Calculated properties

| Formula | Symmetry | System | Theory | Remark | Result |
|---|---|---|---|---|---|
| Nb_Al at the Σ5 (310)[001] STGB of CsCl-type RhAl | - | one solute atom per 0.84 nm² | DFT-r2SCAN | not checked against measurements | Rice-Wang change in the work of separation per solute atom (negative if embrittling) (solute at its most stable site on either fracture surface) 0.09 eV; change in the work of separation per area (solute at its most stable site on either fracture surface) 0.02 J/m²; free-surface segregation energy from a substitutional site in bulk RhAl (negative if bound) (solute at its most stable site on either fracture surface) -1.04 eV |
| C-type yttrium oxide | - | Ni_Y, on the Y site with 6 O neighbours at a mean 2.28 Å, net spin 2 μB at charge -1 and 1 μB at charge -2, in a metastable form at charge -1 | DFT-r2SCAN | such values missed their lab check | relaxation energy (charge -1, from the geometry of charge -2) 1.54 eV |
| monoclinic hafnium oxide | - | Ba_Hf–Ta_Hf, net spin 1 μB at charge 0 and 0 μB at charge -1, in a metastable form at charge -1 | DFT-r2SCAN | one charge is never the lowest (negative U); the host also self-traps holes; such energies were too low in their lab check | vertical photoionization energy (hole release from charge 0) 2.19 eV |
| zinc oxide (ZnO) | P6_3mc | wurtzite structure, in tension along [10-11], other stresses relaxed | DFT-PBEsol | - | true tensile stress (at 15% tensile strain) 18.2 GPa; true tensile stress (at 17.5% tensile strain) 20.7 GPa; true tensile stress (at 19.3% tensile strain) 21.7 GPa; true tensile stress (at 20% tensile strain) 21.5 GPa |
| a (111) superlattice of perovskite BaTiO3 and BaSnO3 | - | 3 and 1 cation planes in turn, stress-free, space group C2, pseudocubic axes a ≤ b ≤ c, single domain at 0 K and fixed strain | DFT-PBEsol | the same calculation in r2SCAN+rVV10 missed its lab check; functionals disagree on whether it's polar; the cell is polar, so this may be a frozen ferroelectric's response | permittivity between fields of ±1 MV/cm (normal to the layers) 83.5; polarization induced by 1 MV/cm (normal to the layers) 7.30 μC/cm²; energy density stored at 1 MV/cm (normal to the layers) 3.30 J/cm³ |
| wurtzite-structure Al0.75Sc0.25N containing 8.33 at.% calcium and 8.33 at.% zirconium relative to total cations | - | stress-free, one quasi-random Al28Sc12Zr4Ca4N48 cell, lowest unconstrained path found for polarization reversal in 48 formula units | r²SCAN+rVV10 | - | volume per cation site (at the transition state) 24.29 Å³; c/a ratio (at the transition state) 1.469; computed band gap (at the transition state) 2.45 eV |
| amorphous gallium-zinc oxide (1:2 Ga:Zn) | - | H atom (neighbours Ga at 1.52 Å (which has 3 O); nearest O at 2.26 and 2.76 Å) at interstitial H (charge -1; as H on metal; nearest metals Ga at 1.5 Å, Ga at 2.6 Å, Zn at 2.9 Å, Zn at 3.0 Å and Ga at 3.1 Å) | DFT-r2SCAN | such values missed their lab check, which had only other elements; a learned potential made the glass; usually not the lowest form at this charge; includes a lasting rearrangement of the glass | quadrupole coupling C_Q of ²H 0.081 MHz; field-gradient asymmetry η 0.09 |
| (101) surface of α-cristobalite SiO2 with 4.9 Q³ silanols/nm² | - | band of the bend of OH bonded to Si (2 modes per cell) at the reacting site before the step O-HfI3* + NH3 → O-HfI2(NH2)* + HI (earlier: HfI4 binds at O-H and loses I as HI), 1.6 nm² cell | rev-vdW-DF2 | such values missed their lab check in r2SCAN+rVV10 | harmonic wavenumber (intensity-weighted mean) 868 cm-1 |
| substitutional Br at the Ni site 4.3 Å below the Al-terminated NiAl(100) surface | - | - | rev-vdW-DF2 | this method missed its lab check on pure metals; the clean slab may be magnetic; run without spin, though it may be magnetic | substitution energy (Br taken from gaseous HBr minus ½ H2, Ni returned to ferromagnetic solid Ni) 4.60 eV |
| substitutional N on an O site with added H near the amorphous HfO2/amorphous In3GaZn2O8 interface | - | 6.4 Å into the amorphous In3GaZn2O8 from interface 1 | HISS | one site in one model; includes a wider rearrangement of the stack; the passivant doesn't stay bonded at the defect; its depth differs with its charge; not checked against measurements | binding energy (positive if bound) relative to a free H atom (charge +3 before and after) 4.10 eV |
| amorphous In-Ga oxide (In:Ga = 1:5) | - | O atom (bonded to 1 In and 2 Ga; 2.78 Å from the defect) at an O vacancy (charge +2; the missing O was bonded to 3 Ga; nearest metals Ga at 1.7 Å, Ga at 2.1 Å, Ga at 2.2 Å, Ga at 2.5 Å and Ga at 3.3 Å) | DFT-r2SCAN | such values missed their lab check; a learned potential made the glass | quadrupole coupling C_Q of ¹⁷O 5.30 MHz; field-gradient asymmetry η 0.52 |
| the reaction CH3CH2OH* → CH3CHOH* + H* on Ru(0001) precovered with 11.8 F per nm² | - | 1.02 nm² cell | RPBE//rev-vdW-DF2 | it binds differently on the clean surface | energy of the transition state less that on the clean surface, both relative to the gas 0.94 eV |